rhombohedral IrNiGe2Si2 (space group R-3m, rhombohedral)
functional: PBEsol
N(E) within ~0.2 eV of EF: 0.310 states/eV per atom

orthorhombic Zr3Ta3Si4 (space group Amm2, orthorhombic)
functional: PBEsol
N(E) within ~0.2 eV of EF: 0.323 states/eV per atom

MoFe2Pt3 (space group P4/mmm), -2.4% biaxial strain in the (001) plane, other dimensions held
functional: r²SCAN
N(E) within ~0.2 eV of EF: 0.511 states/eV per atom
spin polarization ratio near the Fermi energy: -29.73 %
largest on-site spin moment: 3.278 Bohr magnetons

TaNbMn2Ni4 (space group P4/mmm), +1% uniaxial strain along [001], other dimensions held
functional: PBEsol
N(E) within ~0.2 eV of EF: 0.694 states/eV per atom
spin polarization ratio near the Fermi energy: -30.89 %
largest on-site spin moment: 2.120 Bohr magnetons
strain-induced change in total energy: 1.092 meV/atom
σ (uniaxial, tension positive): 3.449 GPa

α-TiPd, uniaxial strain ε = -0.5% along [001]
functional: PBEsol
N(E) within ~0.2 eV of EF: 1.193 states/eV per atom
avg. Fermi velocity vF: 2.959 10⁵ m/s
strain-induced change in total energy: 0.279 meV/atom
σ (uniaxial, tension positive): -0.921 GPa

orthorhombic V4Pd (space group Fmmm, orthorhombic)
functional: PBEsol
N(E) within ~0.2 eV of EF: 1.230 states/eV per atom
G_Hill: 51.04 GPa
VRH Young's modulus: 141.4 GPa
Hill-averaged Poisson ratio: 0.385
aggregate compressional wave velocity VP: 5.929 km/s
vt (polycrystal): 2.565 km/s

hexagonal HfSn2 (space group P6422, hexagonal)
functional: vdW-DF-cx
N(E) within ~0.2 eV of EF: 0.396 states/eV per atom

NbS2 (space group P-6m2)
functional: TM
N(E) within ~0.2 eV of EF: 0.895 states/eV per atom
avg. Fermi velocity vF: 2.298 10⁵ m/s

tetragonal Sc2HfAs3 (space group I4/mmm, tetragonal)
functional: PBEsol
N(E) within ~0.2 eV of EF: 0.278 states/eV per atom

cubic Ni2CuSn (space group Fm-3m, cubic), uniaxial strain ε = +1% along [110]
functional: optB88-vdW
N(E) within ~0.2 eV of EF: 0.578 states/eV per atom
avg. Fermi velocity vF: 5.875 10⁵ m/s
strain-induced change in total energy: 0.122 meV/atom
σ (uniaxial, tension positive): 0.426 GPa

tetragonal Cu4MnTe4 (space group I-42m, tetragonal)
functional: PBEsol+SOC
N(E) within ~0.2 eV of EF: 0.448 states/eV per atom
largest on-site spin moment: 3.629 Bohr magnetons
largest orbital moment magnitude on any atom: 0.051 Bohr magnetons

tetragonal NbAlMo6 (space group P4/mmm, tetragonal), ε_biax = +1.5% in the (001) plane
functional: rVV10
N(E) within ~0.2 eV of EF: 0.911 states/eV per atom

tetragonal Cu4Si (space group I4/m, tetragonal)
functional: r2SCAN+D3(BJ)-ATM
N(E) within ~0.2 eV of EF: 0.244 states/eV per atom

Ba2Pt2Pd2P3 (space group I-4m2), on the lattice of Ca2Pt2Pd2P3
functional: r²SCAN
N(E) within ~0.2 eV of EF: 0.440 states/eV per atom

tetragonal Sc5GeS4 (space group I4/m, tetragonal)
functional: r²SCAN
N(E) within ~0.2 eV of EF: 0.428 states/eV per atom

orthorhombic Fe7Pt (space group Cmmm, orthorhombic), ε_biax = -1% in the (010) plane
functional: PBEsol
N(E) within ~0.2 eV of EF: 0.924 states/eV per atom
spin polarization ratio near the Fermi energy: 13.49 %
largest on-site spin moment: 2.548 Bohr magnetons
average in-plane normal stress (+ tensile, − compressive): -4.434 GPa

Fe2CoAlC (space group P4/mmm)
functional: r²SCAN
N(E) within ~0.2 eV of EF: 0.506 states/eV per atom
spin polarization ratio near the Fermi energy: -36.42 %
largest on-site spin moment: 2.114 Bohr magnetons

tetragonal Cr4Al3 (space group I4/mmm, tetragonal), (001) in-plane biaxial strain of +1.6%, no out-of-plane cell relaxation
functional: TASK
remark: doubtful
N(E) within ~0.2 eV of EF: 0.485 states/eV per atom
spin polarization ratio near the Fermi energy: 18.02 %
largest on-site spin moment: 3.139 Bohr magnetons

orthorhombic CaMg2Ir (space group Cmcm, orthorhombic), ε_biax = +1% in the (001) plane
functional: LDA
N(E) within ~0.2 eV of EF: 0.415 states/eV per atom

AgPdSn (space group F-43m), on the lattice of AgAuSn
functional: WC
N(E) within ~0.2 eV of EF: 0.468 states/eV per atom
avg. Fermi velocity vF: 9.442 10⁵ m/s

rhombohedral Nb2Co3Mo (space group R-3m, rhombohedral)
functional: HSE06
N(E) within ~0.2 eV of EF: 0.536 states/eV per atom

trigonal GeSiC (space group P-3m1, trigonal)
functional: r2SCAN+rVV10
N(E) within ~0.2 eV of EF: 0.164 states/eV per atom

tetragonal Nb2Ru3 (space group I4/mmm, tetragonal)
functional: TPSS
N(E) within ~0.2 eV of EF: 0.755 states/eV per atom

MnAu5 (space group Cmmm)
functional: HSE06
N(E) within ~0.2 eV of EF: 0.274 states/eV per atom
spin polarization ratio near the Fermi energy: -13.85 %
largest on-site spin moment: 4.614 Bohr magnetons